Calculated properties

Calculations on the elementary step CCHCHCC* → CHCHCC* + C* on RuAl(110) with mixed Al/Ru termination with RPBE//rev-vdW-DF2 yield a forward activation barrier from the adsorbed reactant of 1.39 eV.

With harmonic transition-state theory on RPBE//rev-vdW-DF2, we obtain for the reaction HCOOH* → HCO* + OH* on Ru(0001) precovered with 1.3 hfac per nm² (1.59 nm² cell, hfac: hexafluoroacetylacetonate) (remark: an adsorbed state may be short-lived) a log10 of the forward rate coefficient in s⁻¹ at 200 °C of 5.4, a log10 of the forward rate coefficient in s⁻¹ at 300 °C of 6.6 and a log10 of the forward rate coefficient in s⁻¹ at 400 °C of 7.5.

Calculations on Ba-doped, O-deficient tetragonal Hf<sub>0.75</sub>Zr<sub>0.25</sub>O<sub>2</sub> (P42/nmc) with Ba on 6.25% of cation sites and compensating vacancies on 3.12% of O sites (no applied stress, one SQS realization with cell contents Hf<sub>23</sub>Zr<sub>7</sub>Ba<sub>2</sub>O<sub>62</sub>) with r2SCAN+rVV10 (remark: this method missed its lab check; the tetragonal cell is distorted, and is tetragonal only on average) yield a ΔE vs. Pca2_1 of 4.2 meV per formula unit.

With r2SCAN+rVV10, we obtain for the etch step (*Ge)(*GeH)2GeH + HCl(g) → (*GeH)2GeHCl + *GeH (HCl breaking the Ge-Ge back bond) on Ge(110) surface with each topmost Ge atom bonded to one H atom (1.36 nm² slab model) (remark: its k-points omit Γ, so the gap may be too wide) a vacuum-referenced highest occupied eigenvalue of the slab prior to the step of -4.97 eV and a lowest unoccupied level of the slab relative to the vacuum level before reaction of -2.84 eV.

Calculations on Si substituting for B at the B core of a 30° Shockley partial in boron monoarsenide (BAs) (space group F-43m) (Burgers vector 1/6⟨112⟩, line along ⟨110⟩, glide plane (111), core structure: glide set, with its core atoms paired along the line, one defect per 13.5 Å of line) with r2SCAN meta-GGA (remark: this method missed its lab check in Si; the clean dislocation would itself be charged; includes the potential of a charged line, which depends on the cell) yield a defect–dislocation interaction energy at defect charge q = +1, with attraction counted as positive of 0.97 eV.

With DFT (PBEsol), we obtain for the band of the O-H stretch of hydrogen-bonded OH bonded to two Hf (the lower in wavenumber of 2 such; one mode per cell) at the reacting site after the step O-H* + O-Hf(OH)3* → (O)2Hf(OH)2* + H2O (earlier: HfCl4 binds at O-H and loses Cl as HCl, then H2O replaces the grafted group's Cl with OH, releasing HCl (three times)) on HfO<sub>2</sub>(-111) (monoclinic, hydroxylated, terminal OH 2.3/nm², bridging OH 2.3/nm²) (A<sub>cell</sub> = 1.3 nm²) (remark: such values missed their lab check in r2SCAN+rVV10; the product may have lower forms) a harm. freq. of 2657 cm⁻¹.

With rev-vdW-DF2, we obtain for the band of the Ga-O stretch of OH bonded to Ga (the higher in wavenumber of 2 such; one mode per cell) at the reacting site before the step O-H* + O-ZnEt* → (O)2Zn* + C2H6 (earlier: ZnEt2 binds at O-H and loses Et as C2H6) on InGaZnO<sub>4</sub> (amorphous, surface OH: 6.9 nm⁻²) (A<sub>cell</sub> = 1.2 nm²) (remark: not checked against measurements; one small patch, and a learned potential made the glass) an integrated IR absorption intensity per cell, polarised along the surface normal of 14 km/mol.

Calculations on C on O's site next to Y on Zr's site in HfZrO4 (space group Pc) (polar orthorhombic phase, Hf and Zr in alternate (001) planes, charge -1, at a 4-fold site of O, C1 symmetry, local vibrational mode: the only one, an asymmetric Hf-C-Zr stretch) with r2SCAN meta-GGA (remark: its lab check passed, but had no case like this) yield a harmonic vibrational frequency shift on substituting ¹³C for the defect's ¹²C of -27.6 cm⁻¹.

With ωB97M-V/C-PCM//B3LYP-D4, we obtain for rupture of the Si-N bond of Si(NHSiH<sub>3</sub>)(NH<sub>2</sub>)<sub>2</sub>-NHSiH<sub>3</sub> (cluster model of silicon nitride) in aqueous solution by the anion HO<sub>2</sub>⁻ with its O-O bond kept (with 3 extra explicit water molecules and 1 M etchant, via an associative route) (remark: this method missed its lab check; the change with temperature is unreliable; ωB97M-V's Si-N barriers are far below those from measured etch rates) a log10 of the per-bond transition state theory rate in s⁻¹ at 80 °C in 1 M etchant of 2.8.

Calculations on a C atom (in C3NiO3; bonded to O and Ni, and to Pt of the surface; one of 2 alike) of the adsorbed product of the step Ni(CO)4 → Ni(CO)3* + CO* on adsorbate-free Pt(111) (at a coverage of 0.94/nm²) with r2SCAN+rVV10 (remark: the program warned about the relaxation's electronic state; the product may have lower forms) yield a C–O bond length of 1.16 angstrom, a C–Ni bond length of 1.92 angstrom, a length of the C-Pt bond to the substrate of 1.96 angstrom and a Δz above the uppermost heavy atom of the adsorbate-free surface of 2.1 angstrom.

With LAK on r2SCAN geometries, we obtain for an In atom (neighbours O at 2.07, 2.09, 2.18 and 2.21 Å; nearest metal Zn at 2.99 Å; 2.61 Å from the defect) at an O vacancy holding one H (charge 0; as H on metal; the missing O was bonded to 2 In and 2 Zn; nearest metals In at 2.0 Å, Zn at 2.1 Å, Zn at 2.3 Å, In at 2.6 Å and Zn at 2.7 Å) in amorphous indium zinc oxide with an atomic In:Zn ratio of 1:3 (remark: not checked against measurements; a learned potential made the glass; it may ionize in a larger cell; the isotropic part lacks core polarization; this form is never the stable one in HSE06) an isotropic part of the ¹¹⁵In hyperfine tensor of 1004 MHz, an A<sub>min</sub>(¹¹⁵In) (hyperfine principal value of smallest magnitude) of 953 MHz, a principal ¹¹⁵In hyperfine coupling constant of intermediate magnitude of 955 MHz and a principal hyperfine parameter A<sub>ii</sub> of ¹¹⁵In (largest in magnitude) of 1102 MHz.

With r2SCAN ΔSCF on r2SCAN+rVV10 geometries, we obtain for a C atom (bonded to H and C, and to O of the surface) of intact adsorbed C2H2 on bare (0001) surface of α-Al<sub>2</sub>O<sub>3</sub> (at a coverage of 0.73/nm²) a C 1s BE (vs. E<sub>vac</sub> of the adsorbate-free surface, one-point calibration to experiment) of 290.61 eV.